Computed values

DFT (r2SCAN) run on beta-silicon nitride, Rhᵢ defect, charge -3, atom: Si with 4 N at 1.82 to 1.93 Å and 1 Rh at 2.38 Å, 2.4 Å from the defect (remark: metastable, as the same atoms form a lower defect) finished: Si Bader charge q (ground state) = 2.67 e, Bader charge difference Δq of Si (defective minus pristine crystal) = -0.41 e
r2SCAN on r2SCAN+rVV10 geometries run on Cl/Si(100)-(2×1) (1 ML, one Cl per dimer atom), Si atom (in Cl2Si; bonded to 2 Cl, and to Cl and Si of the surface) of reacted SiCl2 (turned into Cl3Si (with Cl from the slab, on Si)), adsorbed at a surface density of 0.85 × 10¹⁴ per cm² (remark: other products may be lower) finished: ground-state QTAIM charge of Si = 2.04 e, Bader atomic charge q(Si) in the core-hole final state, hole charge counted = 1.37 e, Bader electrons gained by the adsorbate upon core-hole creation (overestimates the charge transfer) = 1.00
r2SCAN on r2SCAN+rVV10 geometries run on Si₀.₅Ge₀.₅(100)-(2×1):Cl with one Cl per dimer atom, Si atom (in H8NSi3; bonded to 3 H and N; one of 2 alike) of reacted trisilylamine (split into ClH8NSi3 (with Cl from the slab, with no bond to the surface) and H (on Ge)), adsorbed at a surface density of 0.82 × 10¹⁴ per cm² (remark: one random arrangement of the alloy; other products may be lower) finished: ground-state QTAIM charge of Si = 2.74 e, Bader atomic charge q(Si) in the core-hole final state, hole charge counted = 2.02 e, Bader electrons gained by the adsorbate upon core-hole creation (overestimates the charge transfer) = 0.07